DFT results

At the rev-vdW-DF2 level, free-standing single layer of 1T-HfS2 with one adsorbed hafnium atom (remark: such values missed their lab check) shows a (0/-1) level relative to the valence band maximum of 1.15 eV, a (0/-1) level's depth below the conduction band minimum of 0.07 eV, a CTL (0/-1) w.r.t. vacuum of -5.37 eV, a (-1/-2) level relative to the valence band maximum of 1.55 eV, a (-1/-2) level's depth below the conduction band minimum of -0.33 eV and a CTL (-1/-2) w.r.t. vacuum of -4.97 eV.

According to HSE, interstitial C in carbon [Fd-3m, #227] (total magnetic moment 1 μB for q = +1 and 0 μB for q = 0) (remark: the spin is unsure; may be a broken-symmetry spin state) has a (+1/0) level relative to the valence band maximum of 1.10 eV and a (+1/0) level's depth below the conduction band minimum of 4.19 eV.

According to HSE, vanadium at the Cd position in zinc-blende cadmium sulfide [F-43m, #216] (remark: less sure for a partly filled d or f shell; this method missed its lab check) has a (+1/0) level relative to the valence band maximum of 1.77 eV and a (+1/0) level's depth below the conduction band minimum of 0.33 eV.

According to r²SCAN, a pair made of a H interstitial and Al at the Ga position in gallium nitride (total magnetic moment 1 μB for q = 0 and 0 μB for q = -1) (remark: one charge is never the lowest (negative U); the pair isn't bound at some charges; this method missed its lab check) has a (0/-1) level relative to the valence band maximum of 1.38 eV and a (0/-1) level's depth below the conduction band minimum of 0.99 eV.

According to HSE, a pair made of a N interstitial and interstitial C in 4H-silicon carbide (ground-state structure at each charge state q) (remark: not checked against measurements) has a (+1/-1) level relative to the valence band maximum of 2.64 eV, a d(ET − EV)/dp, +1/-1 level of 3 meV/GPa and a linear pressure coefficient of E_CBM − ε(+1/-1) of -1 meV/GPa.

According to r²SCAN, Pd at the Ga position in monoclinic gallium oxide (6-coordinate Ga site, mean Ga–O bond length 2.00 Å, spin-only moments 0 μB (charge +1) and 1 μB (charge 0)) (remark: this method missed its lab check) has a (+1/0) level relative to the valence band maximum of 1.76 eV and a (+1/0) level's depth below the conduction band minimum of 1.26 eV.

At the HSE level, substitutional fluorine on the sulfur sublattice of an unsupported 2H-WS2 monolayer at 2% tensile biaxial strain (remark: such values missed their lab check) shows a (+1/0) level relative to the valence band maximum of 0.84 eV, a (+1/0) level's depth below the conduction band minimum of 1.04 eV, a CTL (+1/0) w.r.t. vacuum of -5.19 eV, a (0/-1) level relative to the valence band maximum of 2.12 eV, a (0/-1) level's depth below the conduction band minimum of -0.25 eV and a CTL (0/-1) w.r.t. vacuum of -3.91 eV.

According to DD-r²SCAN, Cr at the Al position in rhombohedral lanthanum aluminate (ground-state structure at each charge state q) (remark: not checked against measurements) has a (+2/+1) level relative to the valence band maximum of 0.61 eV.

At the r²SCAN+rVV10 on r²SCAN geometries level, an excess Co atom in non-crystalline MgSiO3 (averaged over the lowest-energy site in each cell) (remark: not checked against measurements; a learned potential made the glass) shows a (+2/+1) level relative to the valence band maximum of 1.97 eV and a (+1/-1) level relative to the valence band maximum of 3.48 eV.

At the HSE level, Sn on Zn's site in zinc-blende ZnSe [F-43m] (net spin 0 μB at charge +2 and 1 μB at charge +1) shows a (+2/+1) level relative to the valence band maximum of 1.22 eV and a (+2/+1) level's depth below the conduction band minimum of 1.20 eV.

According to HSE, Bi at the Al position in ordered In0.5Al0.5P [P-4m2, #115] (remark: spin-orbit coupling matters here, and is left out) has a (+2/+1) level relative to the valence band maximum of 0.40 eV, a (+2/+1) level's depth below the conduction band minimum of 1.86 eV, a (+1/0) level relative to the valence band maximum of 0.91 eV and a (+1/0) level's depth below the conduction band minimum of 1.35 eV.

According to DD-r²SCAN, a pair made of N at the O position and C at the Si position in quartz (silica) [P3_221, #154] (ground-state structure at each charge state q) (remark: not checked against measurements) has a (0/-1) level relative to the valence band maximum of 5.89 eV, a d(ET − EV)/dp, 0/-1 level of 18 meV/GPa and a linear pressure coefficient of E_CBM − ε(0/-1) of 111 meV/GPa.

According to HISS, S on O's site next to interstitial H in monoclinic HfO2 [P21/c] (on the O site with 3 Hf neighbours at a mean 2.08 Å, net spin 0 μB at charge +1 and 1 μB at charge 0) (remark: one charge is never the lowest (negative U); this method missed its lab check) has a (+1/0) level relative to the valence band maximum of 6.11 eV and a (+1/0) level's depth below the conduction band minimum of 0.46 eV.

According to HISS, a pair made of a N monovacancy and Zn at the Al position in aluminum nitride (total magnetic moment 0 μB for q = +2 and 1 μB for q = +1) (remark: this method missed its lab check) has a (+2/+1) level relative to the valence band maximum of 1.90 eV and a (+2/+1) level's depth below the conduction band minimum of 4.72 eV.

At the DD-RSH-CAM level, Ir at the Al position in aluminum antimonide (remark: spin-orbit coupling matters here, and is left out; less sure for a partly filled d or f shell; a charge may not be stable) shows a (+2/+1) level relative to the valence band maximum of 0.03 eV and a (+2/+1) level's depth below the conduction band minimum of 1.76 eV.

At the DD-PBE0 on r²SCAN geometries level, an excess Mo atom in non-crystalline Ta3N5 (averaged over the lowest-energy site in each cell) (remark: not checked against measurements; a learned potential made the glass; charge or spin leaves the guest in some cells; a charge between them is left out, as it didn't stay on the guest) shows a (+2/0) level relative to the valence band maximum of 1.61 eV.

According to DD-r²SCAN, Ag at the Zr position in m-zirconia (total magnetic moment 1 μB for q = 0 and 0 μB for q = -1) (remark: one charge is never the lowest (negative U); the same atoms are lower as another defect) has a (0/-1) level relative to the valence band maximum of 1.50 eV and a (0/-1) level's depth below the conduction band minimum of 4.51 eV.

According to r²SCAN, a pair made of Sn at the Ga position and N at the O position in IGZO [P2/m, #10] (cation-ordered model, O sublattice site surrounded by 2 Ga + 2 Zn at 2.03 Å on average, spin moment 1 μB at charge +1 and 0 μB at charge 0, higher-energy local minimum at charge 0) (remark: this method missed its lab check) has a (+1/0) level relative to the valence band maximum of 0.56 eV and a (+1/0) level's depth below the conduction band minimum of 1.24 eV.

According to r²SCAN with HSE06 band edges, a Ru interstitial in zinc-blende ZnS (remark: a lower state may be missing; less sure for a partly filled d or f shell; a charge may not be stable; the host's gap may be too narrow) has a (0/-1) level relative to the valence band maximum of 3.12 eV, a (0/-1) level's depth below the conduction band minimum of 0.25 eV, a (-1/-2) level relative to the valence band maximum of 3.32 eV and a (-1/-2) level's depth below the conduction band minimum of 0.06 eV.

At the dielectric-dependent range-separated hybrid r²SCAN level, Ti substituting for W adjacent to V_Se in free-standing monolayer 2H-WSe2 (remark: a charge is only barely stable; such values missed their lab check) shows a (+1/0) level relative to the valence band maximum of 0.14 eV, a (+1/0) level's depth below the conduction band minimum of 2.44 eV and a CTL (+1/0) w.r.t. vacuum of -5.63 eV.

At the r²SCAN level, a pair made of a Ca monovacancy and La at the Ca position in fluorite calcium fluoride (ground-state structure at each charge state q) (remark: not checked against measurements) shows a (0/-1) level relative to the valence band maximum of 0.51 eV, a d(ET − EV)/dp, 0/-1 level of 33 meV/GPa and a linear pressure coefficient of E_CBM − ε(0/-1) of 34 meV/GPa.

According to HSE, N at the O position in cubic yttrium oxide (total magnetic moment 0 μB for q = +1 and 1 μB for q = 0) (remark: one charge is never the lowest (negative U); the spin is unsure) has a (+1/0) level relative to the valence band maximum of 1.49 eV and a (+1/0) level's depth below the conduction band minimum of 4.17 eV.

At the HSE level, C at the La position in A-lanthanum oxide (total magnetic moment 0 μB for q = +1 and 1 μB for q = 0) (remark: one charge is never the lowest (negative U)) shows a (+1/0) level relative to the valence band maximum of 4.73 eV and a (+1/0) level's depth below the conduction band minimum of 0.51 eV.

At the HSE level, vanadium (V, which isn't a vacancy) on Cd's site in Mg3CdTe4 [P-43m] (an ordered alloy) (remark: spin-orbit coupling matters here, and is left out; less sure for a partly filled d or f shell; the host's gap may be too narrow; this method missed its lab check) shows a (+1/0) level relative to the valence band maximum of 0.92 eV and a (+1/0) level's depth below the conduction band minimum of 1.84 eV.